DFT results

formula & symmetry & method & result \\
\hline
monoclinic Ga4SnSe7 & Pc, no. 7 & r2SCAN+SOC & spin splitting of the valence band 14 meV; valence-band spin-splitting strength αv 0.07 eV Å; spin splitting of the conduction band 0.00 meV; conduction band spin splitting parameter αc 0.13 eV Å \\
monoclinic GaAlS3 & P2_1/m, no. 11 & r2SCAN+SOC & spin splitting of the valence band 0.00 meV; valence-band spin-splitting strength αv 0.00 eV Å; spin splitting of the conduction band 0.00 meV; conduction band spin splitting parameter αc 0.00 eV Å \\
monoclinic ordered Cd0.5Zn0.5Te & Cm, no. 8 & r2SCAN+SOC & spin splitting of the valence band 0.00 meV; spin splitting of the conduction band 0.00 meV \\
In4Sb2S9 & P-3c1 & r2SCAN+SOC & spin splitting of the valence band 0.00 meV; valence-band spin-splitting strength αv 0.00 eV Å; spin splitting of the conduction band 0.00 meV; conduction band spin splitting parameter αc 0.00 eV Å \\
triclinic Cs3Pb2P7O21 & P-1, no. 2 & r2SCAN+SOC & spin splitting of the valence band 0.00 meV; valence-band spin-splitting strength αv 0.00 eV Å; spin splitting of the conduction band 0.00 meV; conduction band spin splitting parameter αc 0.00 eV Å \\
triclinic C11H13N5O6 & P-1, no. 2 & r2SCAN+SOC & spin splitting of the valence band 0.00 meV; valence-band spin-splitting strength αv 0.00 eV Å; spin splitting of the conduction band 0.00 meV; conduction band spin splitting parameter αc 0.00 eV Å \\
KAl(CO3)(OH)2 & Cmcm & r2SCAN+SOC & spin splitting of the valence band 0.00 meV; valence-band spin-splitting strength αv 0.00 eV Å; spin splitting of the conduction band 0.00 meV; conduction band spin splitting parameter αc 0.00 eV Å \\
CsRb4CuP2 & P63/mmc & r2SCAN+SOC & spin splitting of the valence band 0.00 meV; valence-band spin-splitting strength αv 0.00 eV Å; spin splitting of the conduction band 0.00 meV; conduction band spin splitting parameter αc 0.00 eV Å \\
trigonal ordered ZnSe0.8S0.2 & P3m1, no. 156 & r2SCAN+SOC & spin splitting of the valence band 0.00 meV; spin splitting of the conduction band 0.00 meV \\
TlAcGeS4 & P21/m & r2SCAN+SOC & spin splitting of the valence band 0.00 meV; valence-band spin-splitting strength αv 0.00 eV Å; spin splitting of the conduction band 0.00 meV; conduction band spin splitting parameter αc 0.00 eV Å \\
monoclinic K2LiPO4 & C2/m, no. 12 & r2SCAN+SOC & spin splitting of the valence band 0.00 meV; valence-band spin-splitting strength αv 0.00 eV Å; spin splitting of the conduction band 0.00 meV; conduction band spin splitting parameter αc 0.00 eV Å \\
Cs2LiScCl6 & R-3m & r2SCAN+SOC & spin splitting of the valence band 0.00 meV; valence-band spin-splitting strength αv 0.00 eV Å; spin splitting of the conduction band 0.00 meV; conduction band spin splitting parameter αc 0.00 eV Å \\
monoclinic YAg2SbS4 & P2/m, no. 10 & r2SCAN+SOC & spin splitting of the valence band 0.00 meV; valence-band spin-splitting strength αv 0.00 eV Å; spin splitting of the conduction band 0.00 meV; conduction band spin splitting parameter αc 0.00 eV Å \\
monoclinic LaGeS3 & P2_1/c, no. 14 & r2SCAN+SOC & spin splitting of the valence band 0.00 meV; valence-band spin-splitting strength αv 0.00 eV Å; spin splitting of the conduction band 0.00 meV; conduction band spin splitting parameter αc 0.00 eV Å \\
Cu2MgSiSeS3 & Cm & r2SCAN+SOC & spin splitting of the valence band 1 meV; valence-band spin-splitting strength αv 0.06 eV Å; spin splitting of the conduction band 0.00 meV; conduction band spin splitting parameter αc 0.06 eV Å \\
trigonal Hg3SiSe2F6 & P-3m1, no. 164 & r2SCAN+SOC & spin splitting of the valence band 0.00 meV; valence-band spin-splitting strength αv 0.00 eV Å; spin splitting of the conduction band 0.00 meV; conduction band spin splitting parameter αc 0.00 eV Å \\
rhombohedral K2PbZr3O8 & R3m, no. 160 & r2SCAN+SOC & spin splitting of the valence band 2 meV; spin splitting of the conduction band 0.00 meV \\
rhombohedral Fr6PoO6 & R-3, no. 148 & r2SCAN+SOC & spin splitting of the valence band 0.00 meV; valence-band spin-splitting strength αv 0.00 eV Å; spin splitting of the conduction band 0.00 meV; conduction band spin splitting parameter αc 0.00 eV Å \\
orthorhombic K2As3 & Fmmm, no. 69 & r2SCAN+SOC & spin splitting of the valence band 0.00 meV; valence-band spin-splitting strength αv 0.00 eV Å; spin splitting of the conduction band 0.00 meV; conduction band spin splitting parameter αc 0.00 eV Å \\
Ca2HgF6 & Immm & r2SCAN+SOC & spin splitting of the valence band 0.00 meV; valence-band spin-splitting strength αv 0.00 eV Å; spin splitting of the conduction band 0.00 meV; conduction band spin splitting parameter αc 0.00 eV Å \\
triclinic C11H10N2O5S & P-1, no. 2 & r2SCAN+SOC & spin splitting of the valence band 0.00 meV; valence-band spin-splitting strength αv 0.00 eV Å; spin splitting of the conduction band 0.00 meV; conduction band spin splitting parameter αc 0.00 eV Å \\
orthorhombic Pb(N3)Br & Pnma, no. 62 & r2SCAN+SOC & spin splitting of the valence band 0.00 meV; valence-band spin-splitting strength αv 0.00 eV Å; spin splitting of the conduction band 0.00 meV; conduction band spin splitting parameter αc 0.00 eV Å \\
CaB4O6F2 & P-1 & r2SCAN+SOC & spin splitting of the valence band 0.00 meV; valence-band spin-splitting strength αv 0.00 eV Å; spin splitting of the conduction band 0.00 meV; conduction band spin splitting parameter αc 0.00 eV Å \\
trigonal BaHgCdBr6 & P312, no. 149 & r2SCAN+SOC & spin splitting of the valence band 29 meV; valence-band spin-splitting strength αv 0.20 eV Å; spin splitting of the conduction band 0.00 meV \\